Calculated properties

Crystal	System	Method	Remark	Energy of mixing from Hf3ZrSe8 and ZrSn3Se8 as such sheets [meV/atom]
HfZrSn2Se8	2D slab	r²SCAN	doubtful: the cell and its end members may not have kept one structure	23.83